- amorphous indium zinc oxide with an atomic In:Zn ratio of 5:1, O atom (bonded to 3 In; 3.80 Å from the defect) at interstitial H (charge +1; as a hydroxyl; nearest metals In at 2.6 Å, In at 2.7 Å, In at 2.8 Å, In at 2.9 Å and In at 3.0 Å): DFT (r2SCAN) (remark: such values missed their lab check; a learned potential made the glass) ¹⁷O quadrupole coupling constant (C_Q) 4.67 MHz, quadrupolar asymmetry parameter η_Q 0.26
- amorphous indium gallium oxide with an atomic In:Ga ratio of 2:1, O atom (bonded to 2 In and 1 Ga; 3.68 Å from the defect) at interstitial H (charge +1; as a hydroxyl; nearest metals In at 2.4 Å, In at 2.4 Å, In at 3.0 Å, Ga at 3.1 Å and Ga at 3.1 Å): LAK on r2SCAN geometries (remark: such values missed their lab check; a learned potential made the glass) ¹⁷O quadrupole coupling constant (C_Q) 3.00 MHz
- amorphous In-Ga-Zn-O (In:Ga:Zn = 2:1:1), O atom (bonded to 2 Ga and 2 Zn at 1.87 to 2.31 Å), melt-quench model no. 8, without defects: r2SCAN with semicore states (remark: such values missed their lab check; a learned potential made the glass) ¹⁷O quadrupole coupling constant (C_Q) -3.05 MHz
- amorphous indium gallium oxide with an atomic In:Ga ratio of 1:1, O atom (bonded to 1 In and 2 Ga at 1.84 to 2.18 Å) (the higher in coupling of 2 such), melt-quench model no. 7, without defects: r2SCAN with semicore states (remark: such values missed their lab check; a learned potential made the glass) ¹⁷O quadrupole coupling constant (C_Q) 4.74 MHz
- amorphous indium zinc oxide with an atomic In:Zn ratio of 2:1, O atom (bonded to 2 In and 2 Zn; 3.42 Å from the defect) at interstitial H (charge +1; as a hydroxyl; nearest metals Zn at 2.4 Å, In at 2.8 Å, In at 2.8 Å, In at 2.9 Å and In at 3.2 Å): HSE06 on r2SCAN geometries (remark: such values missed their lab check; a learned potential made the glass) ¹⁷O quadrupole coupling constant (C_Q) -2.17 MHz
- amorphous In-Ga-Zn oxide (In:Ga:Zn = 10:1:1), O atom (bonded to 3 In and 1 Zn; 2.79 Å from the defect) at an O vacancy holding one H (charge +1; as H on metal; the missing O was bonded to 4 In; nearest metals In at 2.0 Å, In at 2.5 Å, In at 2.6 Å, In at 3.4 Å and In at 4.2 Å): LAK on r2SCAN geometries (remark: such values missed their lab check; a learned potential made the glass) ¹⁷O quadrupole coupling constant (C_Q) 2.54 MHz
- amorphous InGaZnO4, O atom (bonded to 3 In and 1 Ga; 3.23 Å from the defect) at an O vacancy with one H 2.3 Å away (charge -1; as H on metal; the missing O was bonded to 3 In and 1 Ga; the metals nearest to the vacant site are In at 1.9 Å, In at 1.9 Å, Ga at 2.1 Å, In at 2.6 Å and Ga at 3.6 Å): HSE06 on r2SCAN geometries (remark: such values missed their lab check; a learned potential made the glass; it may ionize in a larger cell; metals trap two of the electrons, and in HSE06 such forms are almost never as stable as charge +1) ¹⁷O quadrupole coupling constant (C_Q) 3.67 MHz
- amorphous In-Ga-Zn-O (In:Ga:Zn = 1:1:2), O atom (bonded to 2 Ga and 1 Zn; 2.43 Å from the defect) at interstitial H (charge -1; as H on metal; nearest metals Zn at 1.6 Å, Ga at 1.7 Å, Ga at 3.5 Å, In at 3.5 Å and In at 3.6 Å): HSE06 on r2SCAN geometries (remark: such values missed their lab check; a learned potential made the glass; usually not the lowest form at this charge) ¹⁷O quadrupole coupling constant (C_Q) 5.68 MHz
- amorphous Ga-Zn oxide (Ga:Zn = 2:1), O atom (bonded to 2 Ga and 1 Zn; 2.78 Å from the defect) at an O vacancy holding one H (charge +1; as H on metal; the missing O was bonded to 3 Ga; nearest metals Ga at 1.8 Å, Ga at 1.9 Å, Ga at 2.9 Å, Ga at 3.5 Å and Zn at 3.5 Å): HSE06 on r2SCAN geometries (remark: such values missed their lab check; a learned potential made the glass) ¹⁷O quadrupole coupling constant (C_Q) 5.30 MHz
- amorphous indium gallium oxide with an atomic In:Ga ratio of 1:2, O atom (bonded to 4 Ga; 3.28 Å from the defect) at interstitial H (charge -1; as a hydroxyl; nearest metals Ga at 2.4 Å, Ga at 2.4 Å, Ga at 2.5 Å, In at 2.6 Å and Ga at 3.1 Å): DFT (r2SCAN) (remark: such values missed their lab check; a learned potential made the glass; metals trap two of the electrons, and in HSE06 such forms are almost never as stable as charge +1; includes a lasting rearrangement of the glass) ¹⁷O quadrupole coupling constant (C_Q) -3.00 MHz, quadrupolar asymmetry parameter η_Q 0.37
- non-crystalline In2O3, O atom (bonded to 4 In at 2.10 to 2.24 Å), melt-quench model no. 7, without defects: r2SCAN with semicore states (remark: such values missed their lab check; a learned potential made the glass) ¹⁷O quadrupole coupling constant (C_Q) 2.35 MHz
- amorphous In-Ga-Zn oxide (In:Ga:Zn = 2:3:1), O atom (bonded to 2 In, 1 Ga and 1 Zn; 2.56 Å from the defect) at an O vacancy with one H 5.5 Å away (charge +1; as H on metal; the missing O was bonded to 1 In and 2 Ga; the metals nearest to the vacant site are Ga at 1.8 Å, Ga at 2.1 Å, In at 2.3 Å, Ga at 2.8 Å and Ga at 3.3 Å): LAK on r2SCAN geometries (remark: such values missed their lab check; a learned potential made the glass) ¹⁷O quadrupole coupling constant (C_Q) 1.74 MHz